Simulation summary

Formula; Space group; System; Method; Remark; Result
wurtzite aluminium nitride; P6₃mc; Y_Al–Nᵢ center, minimum-energy configuration at every charge state; HSE06; not checked against measurements; "formation energy relative to the unstrained crystal at -1.5% hydrostatic volume strain, defect charge 0 434 meV; formation energy relative to the unstrained crystal at +1.5% hydrostatic volume strain, defect charge 0 -422 meV; ΔE_form (-2% biaxial strain, (001) plane, q = 0) 1232 meV; ΔE_form (+2% biaxial strain, (001) plane, q = 0) -1193 meV; strain-induced shift in formation energy for the lowest-energy defect orientation, uniaxial stress along [100], -1% strain, q = 0 203 meV; strain-induced shift in formation energy for the lowest-energy defect orientation, uniaxial stress along [100], +1% strain, q = 0 -228 meV"
isolated Ni adatom on Ag(110); -; -; transition-state theory on PBEsol with r²SCAN+rVV10's prefactor; "the same calculation in r2SCAN+rVV10 missed its lab check on barriers; the adatom is metastable, as it's lower once it enters or rearranges the surface"; "adatom hop rate per path along the easy diffusion direction at 25 °C 1.8e+06 s⁻¹; adatom hop rate per path along the easy diffusion direction at 100 °C 3e+07 s⁻¹; adatom hop rate per path along the easy diffusion direction at 250 °C 7.8e+08 s⁻¹; adatom hop rate per path along the easy diffusion direction at 400 °C 4.7e+09 s⁻¹"
SiH₃SiH₂ adsorbed on the Rh(211) surface precovered with 5.6 × 10^14 Cl atoms/cm²; -; A = 1.07 nm²; optB88-vdW//rev-vdW-DF2; "the same calculation in rev-vdW-DF2 missed its lab check on clean surfaces; a bond is so stretched that an adsorbate may be little more than its pieces; an adsorbed state may be short-lived"; "formation energy ΔE_f with respect to gaseous SiH₄ and H₂ -1.60 eV; change in adsorption energy relative to the clean surface (positive = weaker binding) 0.87 eV"
SiO₂/Si(111); -; "Si vacancy (charge -1; spin moment 1 μB; 0.9 Å into the Si from the interface; nearest its centre are Si at 1.3 Å, Si at 1.9 Å and O at 1.9 Å) in a stack"; PBEsol on HSE06 geometries; "atoms' shifts narrowly missed their lab check; one small model of the interface; the carrier is trapped on other atoms nearby"; "defect-induced initial-state Si 2p CLS of a single atom at 1.3 Å from the centre of the defect 0.11 eV; defect-induced initial-state Si 2p CLS of a single atom at 1.9 Å from the centre of the defect -0.09 eV; defect-induced initial-state O 1s CLS of a single atom at 1.9 Å from the centre of the defect -0.36 eV; defect-induced initial-state Si 2p CLS of a single atom at 2.2 Å from the centre of the defect -0.17 eV; defect-induced initial-state Si 2p CLS of a single atom at 2.4 Å from the centre of the defect -0.33 eV; defect-induced initial-state O 1s CLS of a single atom at 3.0 Å from the centre of the defect -0.28 eV"
Al on Si's site with added H near the interface of nitrided SiO2 on 4H-SiC(11-20); -; 2.1 Å on the 4H-SiC side of interface 1; r2SCAN; "one site in one model; its depth differs with its charge; not checked against measurements"; reaction energy of defect passivation against molecular H₂, with the Fermi level half the band gap above the 4H-SiC valence band edge (positive if endothermic, negative if exothermic) -0.50 eV
rutile SnO2; P42/mnm; Pt on Sn's site, charge +1, spin 1/2, about D2h symmetry, nucleus: Sn with 6 O at 2.06 to 2.07 Å, 5.87 Å from the atom with the most spin, mean of 4 alike; HSE06; the isotropic part lacks core polarization; "smallest-magnitude principal value of the ¹¹⁹Sn hyperfine tensor 2.19 MHz; ¹¹⁹Sn HFC tensor principal value (second largest in magnitude) 2.39 MHz; largest-magnitude ¹¹⁹Sn A-tensor principal component 2.40 MHz"
antiferrodistortive strontium titanium oxide; -; Co_Ti center, charge 0, spin 1/2, about C1 symmetry, nucleus: O with 1 Ti at 1.92 Å, 1 Co at 1.94 Å and 4 Sr at 2.67 to 2.78 Å, 1.94 Å from the atom with the most spin; HSE06; some of the distortion may be the host's own; "smallest-magnitude principal value of the ¹⁷O hyperfine tensor -1.07 MHz; oxygen-17 hyperfine interaction tensor eigenvalue with the middle absolute value 4.15 MHz; largest-magnitude principal value of the ¹⁷O hyperfine tensor -12.2 MHz; core spin-polarisation contribution to A_iso(¹⁷O) 0.45 MHz"
monoclinic ZrO2; P21/c; La on Zr's site next to interstitial H, charge -1, spin 1/2, about C1 symmetry, nucleus: Zr with 7 O at 2.09 to 2.27 Å, 3.32 Å from the atom with the most spin; DD-PBE0 on HSE06 geometries; this charge is never the stable one; atomic spin population (Voronoi partitioning) 0.133 electrons
adsorbate-free Si(001)-(2x1); -; band of the rock of SiH3 bonded to Si (2 modes per cell) at the reacting site after the step Si2H6(g) → Si2H5* + H* (at neighbouring atoms of two dimers in one row (bare Si and bare Ge)), simulation cell of 2.4 nm²; r²SCAN+rVV10; "not checked against measurements; the product may have lower forms"; integrated IR absorption intensity per cell, polarised along the surface normal 6.9 km/mol
amorphous oxide of Ga and Zn in the atomic ratio 5:1; -; "Ga atom (bonded to 4 O; 3.59 Å from the defect) at interstitial H (charge -1; as H on metal; nearest metals Ga at 1.5 Å, Zn at 2.2 Å, Ga at 2.7 Å, Ga at 3.0 Å and Ga at 3.3 Å)"; r2SCAN; "not checked against measurements; a learned potential made the glass; usually not the lowest form at this charge; includes a lasting rearrangement of the glass; without the cell's charged background, about 0.2 eV higher per unit of positive charge; with the core hole its sign may differ"; "initial-state Ga 1s core-level binding energy shift relative to the Ga average in the defect-free film -0.37 eV; defect-induced initial-state shift in the Ga 1s binding energy of the same atom -0.08 eV"
Si₄O₅N₂/Si(001); -; "O atom (bonded to 2 Si at 1.65 to 1.67 Å with an angle of 170°; 1.4 Å from the defect's centre; 2.5 Å into the amorphous Si4O5N2 from the interface) at an O vacancy with added F (charge 0; spin moment 1 μB; 2.1 Å into the amorphous Si4O5N2 from the interface) in a stack"; HSE06 ΔSCF; "atoms' shifts narrowly missed their lab check; one small model of the interface; the mean of any spin-split line"; core-level shift (CLS) of O 1s from its mean binding energy inside the pristine (defect-free) amorphous Si₄O₅N₂ 0.36 eV
amorphous phase of In-Ga-Zn-O with 3:1:1 cation stoichiometry; -; "In atom (bonded to 7 O; 3.98 Å from the defect) at an O vacancy holding one H (charge -1; as H on metal; the missing O was bonded to 2 In and 2 Zn; nearest metals Zn at 1.9 Å, In at 2.2 Å, In at 2.3 Å, Zn at 2.3 Å and Zn at 3.0 Å)"; r2SCAN; "such values missed their lab check, which had only other elements; a learned potential made the glass; it may ionize in a larger cell; metals trap two of the electrons, and in HSE06 such forms are almost never as stable as charge +1; the sign means little, as η is near 1"; "¹¹⁵In NMR quadrupolar coupling parameter C_Q -144 MHz; asymmetry parameter η of the electric field gradient tensor 0.98"
rocksalt magnesium monoxide; -; F_O–Ti_Mg center, charge 0, spin 3/2, about Cs symmetry, nucleus: O with 6 Mg at 2.10 to 2.13 Å, 3.58 Å from the atom with the most spin, mean of 2 alike; HSE06; -; l = 1 component of the spin population in the atom's PAW sphere 0.003 electrons
V segregant at the Ti-terminated Cu(111)/TiN(111) coincidence interface; -; area per solute 0.66 nm², supercell with 4:3 surface cells, rotation angle 30°, in-plane strains in TiN of -2.4% and -2.4%; r2SCAN; "not checked against measurements; an idealized interface, with no sites tried inside the TiN; the conductor would break within itself first"; free-surface segregation energy in copper, solute on the Cu fracture surface, referenced to a bulk substitutional site (negative if bound) 0.00 eV
a 6-atom Re cluster on bare TaC(100); -; unreacted with the surface; r²SCAN+rVV10; this method missed its lab check; energy change on going from the flat-lying to the heaped or upright form 0.14 eV
amorphous phase of In-Ga-Zn-O with 5:1:6 cation stoichiometry; -; "O atom (bonded to 1 In, 1 Ga and 2 Zn; to 1 In, 1 Ga and 1 Zn without the defect; 3.66 Å from the defect) at an O vacancy holding one H (charge +1; as H on metal; the missing O was bonded to 2 In and 2 Zn; nearest metals Zn at 2.0 Å, In at 2.1 Å, In at 2.1 Å, Ga at 3.7 Å and Ga at 3.7 Å)"; r2SCAN; "not checked against measurements; a learned potential made the glass; includes a lasting rearrangement of the glass; without the cell's charged background, about 0.2 eV higher per unit of positive charge; with the core hole its sign may differ"; "initial-state O 1s core-level binding energy shift relative to the O average in the defect-free film 0.12 eV; defect-induced initial-state shift in the O 1s binding energy of the same atom 0.25 eV"